{"formula": "MgCu₂SiTe₄", "sg": "I-42m", "case": "antisite silicon on the magnesium sublattice", "xc": "HSE06 hybrid DFT", "transition level above valence band (+2/+1) [eV]": 0.33, "transition level below conduction band (+2/+1) [eV]": 1.23, "transition level above valence band (+1/0) [eV]": 0.53, "transition level below conduction band (+1/0) [eV]": 1.03}
{"formula": "2H-CuYO₂", "case": "antisite copper on the yttrium sublattice", "xc": "r2SCAN with HSE06 band edges", "remark": "further charges may be stable", "transition level above valence band (-1/-2) [eV]": 2.06, "transition level below conduction band (-1/-2) [eV]": 1.88, "transition level above valence band (-2/-4) [eV]": 3.40, "transition level below conduction band (-2/-4) [eV]": 0.54}